Calculated properties

Y4Pd2InGe4 [C2/m] was studied in r2SCAN, where its ΔH_f equals -0.96 eV atom⁻¹.
Fr2ZrAg2Po4 [C222] was studied in r²SCAN+rVV10, where its ΔH_f equals -0.70 eV atom⁻¹.
C14H14Zr [Cc] was studied in r²SCAN+rVV10, where its ΔH_f equals -0.02 eV atom⁻¹.
Within r2SCAN, La2Ir3CuSb4 [P-4m2] is found to have a ΔH_f of -0.73 eV atom⁻¹.
Within r2SCAN, YMg2Au2Ga2 [R-3m] is found to have a ΔH_f of -0.62 eV atom⁻¹.
La2FePdO6 [C2/m] was studied in r²SCAN+U, where its ΔH_f equals -2.51 eV atom⁻¹.
Within r2SCAN, Y3Rh9Sn3P2 [P-62m] is found to have a ΔH_f of -0.91 eV atom⁻¹.
Tl2InSbBr6 [R3] was studied in r²SCAN+rVV10, where its ΔH_f equals -0.77 eV atom⁻¹.
Sc2MnSi [Amm2] was studied in r2SCAN, where its ΔH_f equals -0.48 eV atom⁻¹.
Rb2SrCd2O4 [C2/m] was studied in r2SCAN, where its ΔH_f equals -1.64 eV atom⁻¹.
Within r²SCAN+rVV10, Fr2CuAsCl6 [Fm-3m] is found to have a ΔH_f of -1.44 eV atom⁻¹.
Within r²SCAN+rVV10, La6Ge2Te3S [C2/m] is found to have a ΔH_f of -1.73 eV atom⁻¹.
Within r²SCAN+U+rVV10, Mn3SeI7 [P3m1] is found to have a ΔH_f of -0.54 eV atom⁻¹.
CaYCuZn [P4mm] was studied in r2SCAN, where its ΔH_f equals -0.22 eV atom⁻¹.
Within r²SCAN+rVV10, PaOI3 [C2/m] is found to have a ΔH_f of -1.89 eV atom⁻¹.
Within r2SCAN, ZrCuGa [P63/mmc] is found to have a ΔH_f of -0.49 eV atom⁻¹.
Ba3MgGa3 [P63/mmc] was studied in r2SCAN, where its ΔH_f equals -0.35 eV atom⁻¹.
Within r²SCAN+rVV10, SrScInBr6 [P-31c] is found to have a ΔH_f of -1.79 eV atom⁻¹.
Within r2SCAN, RhCu3 [Cmmm] is found to have a ΔH_f of 0.03 eV atom⁻¹.
PdInSn [F-43m] was studied in r2SCAN, where its ΔH_f equals -0.44 eV atom⁻¹.
Within r²SCAN+rVV10, Rb2Ce2ZrSe6 [C2/m] is found to have a ΔH_f of -1.87 eV atom⁻¹.
sinkankasite (MnAl(HPO4)2(OH)·6H2O) was studied in r²SCAN+U+rVV10, where its ΔH_f equals -1.64 eV atom⁻¹.
Within r2SCAN, Ti2ON2 [P1] is found to have a ΔH_f of -2.13 eV atom⁻¹.
Sr2ScAu3Sn4 [P-4m2] was studied in r2SCAN, where its ΔH_f equals -0.65 eV atom⁻¹.
Within r2SCAN, Y2MgAl2 [P4/mbm] is found to have a ΔH_f of -0.40 eV atom⁻¹.
C26H38N6S2 [P-1] was studied in r²SCAN+rVV10, where its ΔH_f equals -0.09 eV atom⁻¹.
Within r²SCAN+rVV10, C13H12N4O [P21] is found to have a ΔH_f of -0.04 eV atom⁻¹.
Within r²SCAN+rVV10, Zr2S2IBr [Pmm2] is found to have a ΔH_f of -1.65 eV atom⁻¹.
Within r2SCAN, VCrNi14 [P4/mmm] is found to have a ΔH_f of -0.03 eV atom⁻¹.
AgS2O6F2 [P-1] was studied in r²SCAN+rVV10, where its ΔH_f equals -1.35 eV atom⁻¹.
LaIrIn2Te [P4/mmm] was studied in r²SCAN+rVV10, where its ΔH_f equals -0.83 eV atom⁻¹.
Within r²SCAN+rVV10, Bi2AsSe [R-3m] is found to have a ΔH_f of -0.11 eV atom⁻¹.